Computed values

Crystal & System & Method & Remark & Result \\
\hline
amorphous SiO$_{2}$ surface with 4.1 OH groups per nm² & band of the O-H stretch of hydrogen-bonded OH bonded to Si (one mode per cell) at the reacting site after the step O-H* + O-SiCl3* → (O)2SiCl2* + HCl (earlier: SiCl4 binds at O-H and loses Cl as HCl), A$_{cell}$ = 1.5 nm² & DFT-PBEsol & such values missed their lab check in r2SCAN+rVV10; one small patch, and a learned potential made the glass; the product may have lower forms & harmonic wavenumber 3480 cm-1 \\
Si & H-C pair ($\mathrm{H_{i}}$–$\mathrm{C_{Si}}$), charge +1, C3v symmetry, local vibrational mode: the 2nd highest of 4, a bend or wag of H across its bond to C, 2-fold degenerate & PBEsol at r2SCAN's lattice & - & harmonic wavenumber (64-site cell) 846 cm-1 \\